First-principles data

[DFT-r2SCAN] Ga2SbP [I-42d]: conduction-band density-of-states effective mass = 0.77 mₑ, NC (300 K) = 1.7e+19 cm^-3, ΔE to next CB = 0.00 eV, effective mass of a hole (m*h) = 0.36 mₑ, density of states effective mass of holes = 0.47 mₑ, valence-band effective DOS at 300 K = 8e+18 cm^-3
[r2SCAN+rVV10] GaI₆Pa [C2/m, monoclinic]: conduction-band density-of-states effective mass = 29 mₑ, NC (300 K) = 4e+21 cm^-3, ΔE to next CB = 0.06 eV, effective mass of a hole (m*h) = 0.80 mₑ, in-plane hole effective mass = 0.56 mₑ, density of states effective mass of holes = 1.6 mₑ
[DFT-r2SCAN] Ba₄Cr₂S₉Ta [P321, trigonal]: conduction-band density-of-states effective mass = 3.7 mₑ, NC (300 K) = 1.8e+20 cm^-3, energy separation to the next conduction band of the same spin = 0.00 eV, energy offset to the CBM of the other spin channel = 0.04 eV, effective mass of a hole (m*h) = 1.2 mₑ, density of states effective mass of holes = 3.6 mₑ
[r2SCAN+rVV10] C₂₄H₃₈Si₂ [P1̄, triclinic]: conduction-band density-of-states effective mass = 7.4 mₑ, NC (300 K) = 5e+20 cm^-3, ΔE to next CB = 0.80 eV, density of states effective mass of holes = 20 mₑ, valence-band effective DOS at 300 K = 2.2e+21 cm^-3, energy separation between the two highest valence bands = 0.75 eV
[r2SCAN+U+rVV10] BrClH₂Mn₂O₂ [P3m1, trigonal]: conduction-band density-of-states effective mass = 0.38 mₑ, NC (300 K) = 5.8e+18 cm^-3, energy separation to the next conduction band of the same spin = 1.05 eV, effective mass of a hole (m*h) = 3.3 mₑ, density of states effective mass of holes = 6.0 mₑ, valence-band effective DOS at 300 K = 3.7e+20 cm^-3
[r2SCAN+rVV10] AuPSr₂ [Fm3̄m, cubic]: conduction-band density-of-states effective mass = 1.1 mₑ, NC (300 K) = 2.9e+19 cm^-3, ΔE to next CB = 1.24 eV, effective mass of a hole (m*h) = 0.23 mₑ, density of states effective mass of holes = 1.0 mₑ, valence-band effective DOS at 300 K = 2.5e+19 cm^-3
[r2SCAN+rVV10] HPSe₃Tl [C2/m, monoclinic]: conduction-band density-of-states effective mass = 0.41 mₑ, NC (300 K) = 6.5e+18 cm^-3, ΔE to next CB = 0.22 eV, effective mass of a hole (m*h) = 0.94 mₑ, density of states effective mass of holes = 1.4 mₑ, valence-band effective DOS at 300 K = 3.9e+19 cm^-3
[DFT-r2SCAN] GeLiPaS₄ [Imma, orthorhombic]: conduction-band density-of-states effective mass = 7.9 mₑ, NC (300 K) = 5.5e+20 cm^-3, ΔE to next CB = 0.08 eV, effective mass of a hole (m*h) = 0.92 mₑ, density of states effective mass of holes = 3.6 mₑ, valence-band effective DOS at 300 K = 1.7e+20 cm^-3
[r2SCAN+rVV10] C6H5IO [P21/c]: conduction-band density-of-states effective mass = 1.4 mₑ, NC (300 K) = 4.3e+19 cm^-3, ΔE to next CB = 0.13 eV, effective mass of a hole (m*h) = 1.9 mₑ, density of states effective mass of holes = 4.1 mₑ, valence-band effective DOS at 300 K = 2.1e+20 cm^-3
[r2SCAN+U] CuFe₂O₄ [P4₁22, tetragonal]: conduction-band density-of-states effective mass = 0.75 mₑ, NC (300 K) = 1.6e+19 cm^-3, energy separation to the next conduction band of the same spin = 0.06 eV, energy offset to the CBM of the other spin channel = 1.24 eV, effective mass of a hole (m*h) = 8.6 mₑ, density of states effective mass of holes = 6.2 mₑ
[r2SCAN+rVV10] Br₄Cl₃Nb₃Se [P3m1, trigonal]: conduction-band density-of-states effective mass = 6.0 mₑ, NC (300 K) = 3.7e+20 cm^-3, ΔE to next CB = 0.67 eV, effective mass of a hole (m*h) = 8.4 mₑ, density of states effective mass of holes = 12 mₑ, valence-band effective DOS at 300 K = 1e+21 cm^-3
[r2SCAN+rVV10] Ca₂CsRbSb₂ [P4mm, tetragonal]: conduction-band density-of-states effective mass = 0.78 mₑ, NC (300 K) = 1.7e+19 cm^-3, ΔE to next CB = 0.20 eV, effective mass of a hole (m*h) = 3.7 mₑ, density of states effective mass of holes = 9.9 mₑ, valence-band effective DOS at 300 K = 7.8e+20 cm^-3
[DFT-r2SCAN] Zn3Ga2Se6 [R3]: conduction-band density-of-states effective mass = 0.18 mₑ, NC (300 K) = 2e+18 cm^-3, ΔE to next CB = 0.91 eV, effective mass of a hole (m*h) = 0.90 mₑ, density of states effective mass of holes = 2.1 mₑ, valence-band effective DOS at 300 K = 7.8e+19 cm^-3
[r2SCAN+rVV10] V2O5 [C2/m]: conduction-band density-of-states effective mass = 3.0 mₑ, NC (300 K) = 1.3e+20 cm^-3, ΔE to next CB = 1.32 eV, effective mass of a hole (m*h) = 2.5 mₑ, density of states effective mass of holes = 6.0 mₑ, valence-band effective DOS at 300 K = 3.7e+20 cm^-3
[DFT-r2SCAN] Na2Al2Se3 [C2/m]: conduction-band density-of-states effective mass = 0.96 mₑ, NC (300 K) = 2.4e+19 cm^-3, ΔE to next CB = 0.44 eV, effective mass of a hole (m*h) = 0.76 mₑ, density of states effective mass of holes = 2.0 mₑ, valence-band effective DOS at 300 K = 7.1e+19 cm^-3
[DFT-r2SCAN] Zr2FePtSb2 [I-42d]: conduction-band density-of-states effective mass = 3.9 mₑ, NC (300 K) = 1.9e+20 cm^-3, ΔE to next CB = 0.00 eV, effective mass of a hole (m*h) = 1.6 mₑ, density of states effective mass of holes = 4.4 mₑ, valence-band effective DOS at 300 K = 2.3e+20 cm^-3